Computed values

compound, system, method, remark, result
"initially bare Si(111), with adatoms and rest atoms (2×2), after adsorbing 10.4 Br per nm²", "reaction 1/2 Br2(g) → Br(surface), 1.53 nm² cell", HSE06//r²SCAN+rVV10, "r2SCAN+rVV10 missed its lab check on metals; a rebuilt layer, which a real surface needn't reach", "mean differential reaction energy over the range from zero to this coverage -1.83 eV; incremental reaction energy, averaged from 7.8 per nm² up to this coverage -0.93 eV"
"Br-substituted SrO-terminated tetragonal SrTiO₃(001), initially bare, with 5.0 O per nm² each swapped for 2 Br", "reaction O(surface) + 2 HBr(g) → 2 Br(surface) + H2O(g), lateral cell area of 1.21 nm²", HSE06//r²SCAN+rVV10, "not checked against measurements; a rebuilt layer, which a real surface needn't reach", "mean differential reaction energy over the range from zero to this coverage -2.39 eV; incremental reaction energy, averaged from 2.5 per nm² up to this coverage -1.61 eV"
16.4 Cl atoms nm⁻² on initially bare CoSi₂(111) ending in a Si-Co-Si trilayer, "reaction 1/2 Cl2(g) → Cl(surface), lateral cell area of 1.10 nm²", RPBE//r²SCAN+rVV10, "not checked against measurements; a rebuilt layer, which a real surface needn't reach; r2SCAN+rVV10's magnetism here may be an artefact", "mean differential reaction energy over the range from zero to this coverage -1.15 eV; incremental reaction energy, averaged from 12.8 per nm² up to this coverage -0.34 eV"
(2×1)-reconstructed Ge(100) with one H on every dimer atom after H→F exchange of 6.3 per nm², "reaction H(surface) + HF(g) → F(surface) + H2(g), lateral cell area of 1.28 nm²", rev-vdW-DF2//r²SCAN+rVV10, r2SCAN+rVV10 missed its lab check on metals, "mean differential reaction energy over the range from zero to this coverage -0.28 eV; incremental reaction energy, averaged from 4.7 per nm² up to this coverage -0.17 eV"
"Ag(100) surface carrying 12.0 adsorbed fluorine atoms per nm², with no termination before adsorption", "reaction 1/2 F2(g) → F(surface), lateral cell area of 1.33 nm²", r²SCAN+rVV10, "this method missed its lab check; a rebuilt layer, which a real surface needn't reach", "mean differential reaction energy over the range from zero to this coverage -2.72 eV; incremental reaction energy, averaged from 9.0 per nm² up to this coverage -2.34 eV"
"TiO₂ (anatase) (001) surface, clean before treatment, with O loss of 10.9 atoms/nm² compensated by 2 F per lost O", "reaction O(surface) + 2 HF(g) → 2 F(surface) + H2O(g), lateral cell area of 1.28 nm²", RPBE//r²SCAN+rVV10, "not checked against measurements; a rebuilt layer, which a real surface needn't reach; the starting surface has a lower form", "mean differential reaction energy over the range from zero to this coverage -1.12 eV; incremental reaction energy, averaged from 7.0 per nm² up to this coverage -0.66 eV"
"GaN(101̄0) with one OH on each top Ga and one H on each top N, after adsorption of 8.1 HF per nm²", "reaction HF(g) → HF(surface, split or whole), lateral cell area of 0.99 nm²", rev-vdW-DF2//r²SCAN+rVV10, "not checked against measurements; a rebuilt layer, which a real surface needn't reach", "mean differential reaction energy over the range from zero to this coverage -1.02 eV; incremental reaction energy, averaged from 6.1 per nm² up to this coverage -0.97 eV"
"F-substituted rutile GeO₂(110) (initially bare, 0.9 O/nm² replaced, 2 F per O)", "reaction O(surface) + F2(g) → 2 F(surface) + 1/2 O2(g), lateral cell area of 1.07 nm²", HSE06//r²SCAN+rVV10, not checked against measurements; sensitive to the slab's thickness, mean differential reaction energy over the range from zero to this coverage -4.58 eV
initially unpassivated ZrN(100) with fluorine adsorbed to an areal density of 1.2 atoms/nm², "reaction 1/2 F2(g) → F(surface), lateral cell area of 0.84 nm²", RPBE//r²SCAN+rVV10, not checked against measurements, mean differential reaction energy over the range from zero to this coverage -4.74 eV
"diamond(111), with one H on each top C atom, after replacing 9.1 H per nm² by Cl", "reaction H(surface) + HCl(g) → Cl(surface) + H2(g), lateral cell area of 0.88 nm²", HSE06//r²SCAN+rVV10, r2SCAN+rVV10 missed its lab check on metals, "mean differential reaction energy over the range from zero to this coverage 1.59 eV; incremental reaction energy, averaged from 4.6 per nm² up to this coverage 2.24 eV"
initially bare monoclinic WO₃ (001) surface after exchanging 2.8 O nm⁻² for 2 Cl apiece, "reaction O(surface) + Cl2(g) → 2 Cl(surface) + 1/2 O2(g), lateral cell area of 1.08 nm²", r²SCAN+rVV10, not checked against measurements, mean differential reaction energy over the range from zero to this coverage -0.08 eV
initially clean MgO(100) with 2.8 nm⁻² O exchanged for S, "reaction O(surface) + 1/2 S2(g) → S(surface) + 1/2 O2(g), lateral cell area of 1.41 nm²", HSE06//r²SCAN+rVV10, not checked against measurements, mean differential reaction energy over the range from zero to this coverage 1.88 eV
"initially clean, unterminated 4H-SiC(112̄0) after adsorbing 3.7 nm⁻² of S", "reaction 1/2 S2(g) → S(surface), lateral cell area of 1.07 nm²", RPBE//r²SCAN+rVV10, r2SCAN+rVV10 missed its lab check on metals, "mean differential reaction energy over the range from zero to this coverage -1.96 eV; incremental reaction energy, averaged from 0.9 per nm² up to this coverage -2.03 eV"
"Mo(211) surface carrying 4.1 adsorbed nitrogen atoms per nm², with no termination before adsorption", "reaction NH3(g) → N(surface) + 3/2 H2(g), lateral cell area of 0.97 nm²", RPBE//r²SCAN+rVV10, "r2SCAN+rVV10 missed its lab check; a rebuilt layer, which a real surface needn't reach; r2SCAN+rVV10's magnetism here may be an artefact", mean differential reaction energy over the range from zero to this coverage -0.37 eV
initially unpassivated InP(110) with oxygen adsorbed to an areal density of 24.5 atoms/nm², "reaction 1/2 O2(g) → O(surface), lateral cell area of 1.47 nm²", rev-vdW-DF2//r²SCAN+rVV10, "r2SCAN+rVV10 missed its lab check on metals; a rebuilt layer, which a real surface needn't reach", "mean differential reaction energy over the range from zero to this coverage -2.90 eV; incremental reaction energy, averaged from 16.3 per nm² up to this coverage -2.83 eV"
"Pd(111) surface carrying 15.3 adsorbed bromine atoms per nm², with no termination before adsorption", "reaction 1/2 Br2(g) → Br(surface), lateral cell area of 0.79 nm²", rev-vdW-DF2//r²SCAN+rVV10, "r2SCAN+rVV10 missed its lab check; a rebuilt layer, which a real surface needn't reach; its electronic state is in doubt; r2SCAN+rVV10's magnetism here may be an artefact", "mean differential reaction energy over the range from zero to this coverage -0.98 eV; incremental reaction energy, averaged from 11.5 per nm² up to this coverage -0.47 eV"